NbOI$_2$-structured monolayer NbOBr$_2$ (-1% equibiaxial strain, relaxation seeded with a polar structure) was studied in LDA (remark: not checked against measurements; it has no polar well), where its lattice vector length along the metal-oxygen chain axis equals 3.776 angstrom, its lattice constant along the halogen-bridged axis equals 6.834 angstrom, its thickness between the outermost atomic planes equals 4.16 angstrom, its metal–metal dimerization (long minus short M–M distance across the halogen bridges) equals 0.923 angstrom, its 2D stress along the metal–oxygen chain axis (tensile positive) equals -2.49 N/m and its 2D stress along the halide-bridging axis, tensile taken as positive equals -0.68 N/m.
Within harmonic transition-state theory on RPBE//rev-vdW-DF2, H loss from cyclo[C(CH)CCCHCH(O)]* to the surface, giving cyclo[C(CH)CCCCH(O)]* + H*, on Ir(100) is found to have a log10(k$_f$/s⁻¹) at 200 °C of 3.4, a log10(k$_f$/s⁻¹) at 300 °C of 5.1, a log10(k$_f$/s⁻¹) at 400 °C of 6.3 and a log10(k$_{rev}$/s⁻¹) at 300 °C, per site at unit coverages of 8.3.
An Al atom (bonded to 3 C, and to F of the surface) of intact adsorbed AlEt3 on (2×1)-reconstructed Si(100) surface with each dimer atom capped by one F (adsorbed at a surface density of 0.85 × 10¹⁴ per cm²) was studied in HSE06 ΔSCF on r²SCAN+rVV10 geometries (remark: not checked against measurements; at best metastable, as a reacted form is lower), where its binding-energy shift of the Al 2p3/2 photoelectron peak relative to the Al site with 3 Al–C bonds in the gas-phase AlEt3 precursor equals -1.16 eV.
Within LDA, an anatase TiO$_2$/SnO$_2$ (100) superlattice (2 and 1 cation planes in turn, stress-free, space group Imma, the ideal anatase cell's axes) (remark: the same calculation in PBEsol on the r2SCAN+rVV10 structure missed its lab check) is found to have an optical dielectric constant ε$_{opt}$ (E ∥ a) of 5.71, an electronic dielectric constant ε$_∞$ along b of 5.53 and a high-frequency dielectric constant along c of 5.50.
Within optB86b-vdW on r²SCAN geometries, a niobium interstitial in rhodium silicide (RhSi) (Pnma) (remark: not checked against measurements; it pushes an atom of Rh off its site) is found to have a solution energy of Nb relative to bulk Nb of 3.52 eV.
Ti migration by the vacancy mechanism in Nb4N3 (I4/mmm) (on Nb's site, paired with a vacancy of Nb) was studied in optB86b-vdW on r²SCAN geometries (remark: not checked against measurements), where its solute–vacancy binding energy (positive = attractive) equals 0.00 eV.
Within r2SCAN, an In atom (bonded to 5 O; 3.86 Å from the defect) at an O vacancy holding one H (charge +1; as H on metal; the missing O was bonded to 2 In, 1 Ga and 1 Zn; nearest metals In at 2.0 Å, In at 2.1 Å, Ga at 2.7 Å, Zn at 2.9 Å and Zn at 3.0 Å) in a-InGaZnO (In:Ga:Zn = 3:2:1) (remark: such values missed their lab check, which had only other elements; a learned potential made the glass) is found to have an indium-115 quadrupolar coupling C_Q of 221 MHz and an asymmetry parameter η of the electric field gradient tensor of 0.40.
the reaction AlI3* → AlI2* + I* on Al/Rh-terminated RhAl(110) precovered with 4.9 I per nm² (1.01 nm² cell) was studied in rev-vdW-DF2 (remark: this method missed its lab check on clean surfaces' barriers; the barrier may be too high, as the path starts above the reactants' lowest state; any barrier to entering the layer is left out; no saddle, and the path may rise further), where its highest energy on the proposed pathway, relative to the vapour-phase reactant equals -0.25 eV.
A Ga atom (with a share of the trapped electrons; neighbours O at 1.91, 1.93 and 1.98 Å; nearest metal Zn at 2.46 Å; 1.99 Å from the defect) at an O vacancy holding one H (charge -1; as H on metal; the missing O was bonded to 1 In, 2 Ga and 1 Zn; nearest metals Zn at 1.6 Å, Ga at 2.0 Å, Ga at 2.1 Å, In at 2.5 Å and Ga at 2.9 Å) in a-InGaZnO (In:Ga:Zn = 2:3:1) was studied in HSE06 on r²SCAN geometries (remark: such values missed their lab check; a learned potential made the glass; it may ionize in a larger cell; metals trap two of the electrons, and in HSE06 such forms are almost never as stable as charge +1), where its nuclear quadrupole coupling constant C_Q of ⁷¹Ga equals -28.3 MHz and its asymmetry parameter η of the electric field gradient tensor equals 0.38.
Within HSE06-D3//r²SCAN+rVV10, acetic acid adsorbed on diamond(111), with one H on each top C atom (coverage 1.14 per nm², intact) (remark: not checked against measurements) is found to have an electronic adsorption energy ΔE$_{ads}$, exothermic negative of -0.27 eV.
An O atom (of a hydroxyl; neighbours Ga at 1.91 Å (which has 4 O), Ga at 1.93 Å (5 O); H at 0.983 Å; 0.98 Å from the defect) at interstitial H (charge +1; as a hydroxyl; nearest metals Ga at 2.4 Å, Ga at 2.4 Å, Ga at 2.8 Å, Zn at 2.9 Å and Ga at 3.0 Å) in a-InGaZnO (In:Ga:Zn = 1:4:1) was studied in r²SCAN with a full core hole (remark: such values missed their lab check; a learned potential made the glass), where its E$_{onset}$(with defect) − E$_{onset}$(without defect) for the same atom's O K-edge absorption equals 1.40 eV and its O K-edge NEXAFS centroid shift referenced to the same atom without the defect equals 0.82 eV.
The reaction WCl4* → WCl3* + Cl* (further dissociation; following WCl5 → WCl4* + Cl*; the grafted W is bonded to four Ta of the surface) on adsorbate-free Ta(110) (lateral cell area of 1.23 nm²) was studied in r²SCAN+rVV10 (remark: other bonds change too; the starting surface has a lower form), where its change in zero-point energy on reaction equals 0.01 eV.
Within r²SCAN+rVV10, a shorted capacitor of polar (Pca21) Hf0.5Zr0.5O2 (111) between Ru(0001) electrodes (6 cation planes thick, ordered alloy, hcp Ru strained to fit the film, abrupt single-domain model, polarization counted from cubic fluorite, with Nb in place of the metal of the electrode's first plane at its top interface, polarized toward the top interface) (remark: the same calculation in HSE06 missed its lab check; the film became distorted at an interface) is found to have an electron Schottky barrier height with polarization pointing away from the interface of 1.76 eV, an electron Schottky barrier height with polarization pointing toward the interface of 1.21 eV, a p-type Schottky barrier with polarisation pointing away from the interface of 2.83 eV and a hole Schottky barrier height with polarization pointing toward the interface of 3.38 eV.
Within r2SCAN, interstitial Pt in 4H-SiC (P63mc) (4H polytype, charge -2) is found to have a Bader charge on a single Si atom at 2.6 Å from the defect centre of 2.72 e, a Bader charge on a single C atom at 2.8 Å from the defect centre of -2.66 e, a Bader charge on a single C atom at 3.0 Å from the defect centre of -2.79 e, a Bader charge on a single Si atom at 3.0 Å from the defect centre of 2.73 e, a Bader charge on a single Si atom at 3.1 Å from the defect centre of 2.71 e and a net Bader charge of one carbon atom located 3.3 Å from the center of the defect, for the lower-valued of 2 kinds of site there of -2.82 e.
Within HSE06, an adatom of Pt on free-standing monolayer 1T-ZrS2 is found to have a favoured charge state q for E$_F$ in the middle of the gap of 0.00 e, a highest stable charge state of 2 e and a smallest stable q (signed) of 0.00 e.
The band of the C-C stretch of CH3 bonded to C (mixed with the C-C stretch of CH2 bonded to C and Si; one mode per cell) at the reacting site after the step O-H* + Si(nPr)(OMe)3 → O-Si(nPr)(OMe)2* + MeOH on α-cristobalite SiO$_2$(101) with a single-silanol density of 4.9 nm⁻² (A$_{cell}$ = 1.6 nm²) was studied in rev-vdW-DF2 (remark: not checked against measurements; the product may have lower forms), where its IR intensity per cell from the dynamic dipole normal to the surface equals 0.5 km/mol.